DFT results

[DFT-r2SCAN] C6H12O6Re2S2 (P-1), P = 4 GPa: calculated direct gap Eg,dir = 2.205 eV
[HSE12s+SOC] CuAgSbO3 (Pc), on the lattice of CuAgBiO3: calculated direct gap Eg,dir = 2.258 eV
[B3PW91] C7H7NO3Se (P-1): calculated direct gap Eg,dir = 3.366 eV
[evGW@r2SCAN] Ge4PbSi10Sn (Amm2), (010) plane strained biaxially by -0.75%: calculated direct gap Eg,dir = 0.834 eV
[DFT-HSE06] A-type yttrium(III) oxide, uniaxial [1-100] strain of -1.2%: calculated direct gap Eg,dir = 6.080 eV, hole effective mass (harmonic mean over directions) = 0.894 mₑ, strain energy = 0.542 meV per atom, uniaxial stress (tension positive) = -1.048 GPa; vs experiment: unstrained Y2O3 (Ia-3): band gap 5.5 eV
[evGW0@r2SCAN] Al3O14Si2TaZn3 (P321): calculated direct gap Eg,dir = 6.211 eV
[DFT-HSE06] Cd3SeTe2 (C2), on the lattice of Hg3SeTe2: calculated direct gap Eg,dir = 0.934 eV
[vdW-DF-cx] tin(II) selenide (I4/m), P = 3 GPa: calculated direct gap Eg,dir = 0.948 eV; vs experiment: SnSe (orthorhombic, Pnma) at ambient pressure: smallest direct gap 1.2 eV (300 K)
[rVV10] C4H5N3O2 (P1), uniaxial [100] strain of +3%: calculated direct gap Eg,dir = 1.976 eV
[DD-PBE0] H6MgSr2 (P-3m1), uniaxial [11-20] strain of -1%: calculated direct gap Eg,dir = 4.545 eV
[DD-RSH-CAM] C6H8F4Hg2N2 (P-1): calculated direct gap Eg,dir = 5.774 eV
[DFT-HSE06] MgZn2WN4 (I-42m): calculated direct gap Eg,dir = 3.564 eV
[PBEsol+D3(BJ)] CdMg2Te4Zn (I-42m), (001) plane strained biaxially by -2%: calculated direct gap Eg,dir = 1.598 eV
[DFT (LDA)] As4BaO16SrZr2 (C2/m): calculated direct gap Eg,dir = 3.360 eV
[DD-r2SCANH] Al2BaGeO6 (R-3): calculated direct gap Eg,dir = 7.449 eV
[HSE06+D3] C6H8N10O10 (P-1): calculated direct gap Eg,dir = 3.595 eV
[HSE06+D3(BJ)] C10H12N2 (P21/c), P = 0.5 GPa: calculated direct gap Eg,dir = 4.987 eV, hole effective mass (harmonic mean over directions) = 1.839 mₑ
[optB88-vdW] C6Cl2F4 (P21/c): calculated direct gap Eg,dir = 3.817 eV
[HSEsol] Al4BGaP6 (P3m1), keeping the GaAl4BAs6 lattice: calculated direct gap Eg,dir = 1.411 eV
[DFT-HSE06] LaY2Sc3O9 (Cm): calculated direct gap Eg,dir = 5.033 eV
[DFT-PBEsol] AlIn5P6 (Pm), keeping the In5AlAs6 lattice: calculated direct gap Eg,dir = 0.291 eV
[r2SCAN+D3(BJ)] ordered Cd0.5Zn0.5S (Amm2): calculated direct gap Eg,dir = 1.117 eV
[HSEsol] LiSr2AuO4 (P4/mmm), -2% biaxial strain in the (001) plane: calculated direct gap Eg,dir = 3.063 eV
[DFT-PBEsol] GeIn2O6Zn (R3), uniaxial [0001] strain of -0.8%: calculated direct gap Eg,dir = 1.636 eV
[M08-SO] C8H4N2S2 (P21/c), at 4.5 GPa: calculated direct gap Eg,dir = 5.983 eV
[TM] Al4As5In2Sb (P3m1), P = 8 GPa: calculated direct gap Eg,dir = 1.093 eV
[evGW@r2SCAN] HfIn2O7Si (Cm): calculated direct gap Eg,dir = 5.510 eV
[r2SCAN+rVV10] C9H5N (P-1), -1.5% biaxial strain in the (001) plane: calculated direct gap Eg,dir = 3.119 eV
[DFT-HSE06] BiRhSe (P213), (111) plane strained biaxially by +3%: calculated direct gap Eg,dir = 0.945 eV, strain energy = 22.01 meV per atom, ⟨σ∥⟩ (tension positive) = 5.518 GPa
[DFT (LDA)] AlGa4InN6 (P3), uniaxial [0001] strain of -1.5%: calculated direct gap Eg,dir = 1.931 eV
[rev-vdW-DF2] HfSnPtS6 (P3m1): calculated direct gap Eg,dir = 1.330 eV
[SCAN] chalcopyrite copper gallium selenide, (110) plane strained biaxially by -0.8%: calculated direct gap Eg,dir = 0.472 eV; vs experiment: unstrained CuGaSe2 (chalcopyrite, I-42d): band gap 1.7 eV (298 K)